Within r2SCAN+U, FrNiInF₆ [Imma] is found to have an electron density of states mass of 0.54 m_e, an effective density of conduction states at 300 K of 9.9e+18 per cm³, a distance to the next conduction band of its spin of 1.21 eV, a hole mass of 5.3 m_e, a hole density of states mass of 12 m_e and an effective density of valence states at 300 K of 1.1e+21 per cm³.
CsNa2BSeS2 [Pmmn] was studied in r2SCAN+rVV10, where its electron density of states mass equals 3.0 m_e, its effective density of conduction states at 300 K equals 1.3e+20 per cm³, its distance to the next conduction band equals 0.00 eV, its hole mass equals 1.4 m_e, its hole density of states mass equals 2.8 m_e and its effective density of valence states at 300 K equals 1.2e+20 per cm³.
Within r2SCAN+rVV10, KAgPuS₃ [Cmcm] is found to have an electron density of states mass of 6.4 m_e, an effective density of conduction states at 300 K of 4.1e+20 per cm³, a distance to the next conduction band of its spin of 0.00 eV, a hole mass of 1.7 m_e, a hole density of states mass of 2.8 m_e and an effective density of valence states at 300 K of 1.2e+20 per cm³.
Within r2SCAN+rVV10, KNaYCl₅ [C2/c] is found to have an electron density of states mass of 4.3 m_e, an effective density of conduction states at 300 K of 2.2e+20 per cm³, a distance to the next conduction band of 0.03 eV, a hole mass of 3.1 m_e, a hole density of states mass of 3.9 m_e and an effective density of valence states at 300 K of 1.9e+20 per cm³.